Crystal & Space group & Method & E_f [eV atom⁻¹] & lab value \\
\hline
Y3Au4Zn2 & Amm2 & r2SCAN+rVV10 & -0.8 & - \\
chalcopyrite CuGaSe2 & I-42d, tetragonal & r2SCAN & -0.6 & formation enthalpy -316.6 kJ/mol \\
KNiPO4 & Pna21, orthorhombic & r2SCAN+U & -2.2 & - \\
Ca4SiP4 & P-43n, cubic & r2SCAN+rVV10 & -1.2 & - \\
HoCo4Ni & P-6m2 & r2SCAN & -0.1 & - \\
NbPt2 & Immm, orthorhombic & r2SCAN & -0.8 & - \\
LiInSiO4 olivine & - & HSE06 & -2.4 & - \\
LiY2Al2O5S2 & Immm, orthorhombic & r2SCAN & -2.9 & - \\
YZnAsO & P4/nmm, tetragonal & HSE06 & -2.0 & - \\
Gd3AlO6 & P-1, triclinic & r2SCAN & -3.5 & - \\
Ti3CAs & Cmcm, orthorhombic & r2SCAN & -1.0 & - \\
Al2CS & P-3m1 & r2SCAN+rVV10 & -0.7 & - \\
AgPtPS2 & P21/c, monoclinic & HSE06+D3 & -0.5 & - \\
CuGa3As2Te2 & C2, monoclinic & r2SCAN & -0.4 & - \\
VNiP & Pnma, orthorhombic & r2SCAN & -0.8 & - \\
HoMnGe & Pnma, orthorhombic & r2SCAN & -0.7 & - \\
NaAuO2 & Cmcm, orthorhombic & r2SCAN & -0.9 & - \\
TlPb4Se5 & I4/m, tetragonal & r2SCAN & -0.6 & - \\
Bi10Te3 & R-3m, rhombohedral & r2SCAN+rVV10 & -0.1 & - \\
TbFe2Al & P-3m1, trigonal & r2SCAN & -0.2 & - \\
Ti3Pd4Zn4 & C2/m, monoclinic & r2SCAN & -0.4 & - \\
Cu2VO3(AsO4) & Cc, monoclinic & r2SCAN+U & -1.5 & - \\
Gd3GaO6 & Cmc21, orthorhombic & r2SCAN & -3.4 & - \\
YGe3 & Cmcm, orthorhombic & r2SCAN+rVV10 & -0.5 & - \\